Calculated properties

Compound  Space group  Case  Theory  Remark  Result
polar orthorhombic (Pca21) HfO2 with Ca on 3.12% of the cation sites and W on 3.12% of the cation sites  -  stress-free, one quasi-random Hf30CaWO64 cell  r2SCAN+rVV10  -  crystallographic density 10.318 g/cm3; effective polar vibrational mode frequency 306 cm^-1
individual molybdenum atom adsorbed on the (111) surface of aluminum under an equibiaxial compressive strain of 1.5%  -  -  transition-state theory on r2SCAN+rVV10  not checked against measurements; a lower site may have been missed; functionals disagree on its spin  hopping rate per path in the easiest direction at 25 °C 8e+10 s⁻¹
Al2O3 on Si(001) with an interfacial SiO2 layer  -  Si atom (bonded to 1 O at 1.59 Å and 2 Si at 2.27 to 2.28 Å; 0.0 Å from the defect's centre; 1.0 Å into the Si from the Si/SiO2 interface at the channel's upper face) at a Si dangling bond (backed by two Si and one O) (charge +1; 1.0 Å into the Si from the Si/SiO2 interface at the channel's upper face) in a stack  HSE  one small model of the interface  ground-state IAO charge of Si 0.85 e
a shorted capacitor of wurtzite ZnO (0001) between Ag(111) electrodes  -  8 cation planes thick, fcc Ag strained to fit the film, abrupt single-domain model  LDA on r2SCAN+rVV10 geometries  the same calculation in HSE06 missed its lab check; sensitive to the k-mesh; a band edge is near the Fermi level in r2SCAN+rVV10, so carriers may spill into the film  electron barrier height for polarization directed away from the interface -0.24 eV; n-type Schottky barrier with polarisation pointing towards the interface -0.54 eV; p-type SBH (polarization away from the interface) 1.00 eV; Schottky barrier for holes ΦBp (P toward the contact) 1.29 eV
HfN  Fm-3m  free-standing 0.62 nm diameter [100] nanowire, 12 atoms per repeat, as Hf6N6  PBEsol on rescaled r2SCAN geometries  -  N(EF) 0.416 states/(eV atom)
gaseous In(C5Me5)  -  name: (pentamethylcyclopentadienyl)indium  G0W0@ωB97X-D3(BJ)//ωB97X-D3(BJ)  not checked against measurements  binding energy of occupied level 14, counted from the highest, with levels of like energy grouped 22.3 eV; binding energy of occupied level 15, counted from the highest, with levels of like energy grouped 22.9 eV; binding energy of occupied level 16, counted from the highest, with levels of like energy grouped 23.0 eV; binding energy of occupied level 17, counted from the highest, with levels of like energy grouped 23.1 eV; binding energy of occupied level 18, counted from the highest, with levels of like energy grouped 23.1 eV; binding energy of occupied level 19, counted from the highest, with levels of like energy grouped 24.1 eV
o-HfO2  #29  N substitutional on O, on the O site with 4 Hf neighbours at a mean 2.18 Å, net spin 0 μB at charge +5 and 1 μB at charge +4, in a metastable form at charge +4  r²SCAN  it has rearranged away from the named sites; one charge is never the lowest (negative U); an unsure charge correction; a lower structure may be missing  configuration-coordinate difference ΔQ between the q = +5 and q = +4 equilibrium geometries 9.12 amu^½ Å; ΔR_max between charge states +5 and +4 1.13 Å
Ru(0001) (clean)  -  band of the symmetric Ru-Si stretch of SiH bonded to three Ru (one mode per cell) at the reacting site before the step SiH2* → SiH* + H* (earlier: SiH4 dissociates at its bond to H, then the fragment gives H to the face), 1.0 nm² cell  r2SCAN+rVV10  one H had left the Si atom beforehand, which the equation doesn't show  average interatomic distance in the bonds that stretch 2.350 Å; longitudinal Cartesian force constant between the bonded atoms 7.1 eV/Å²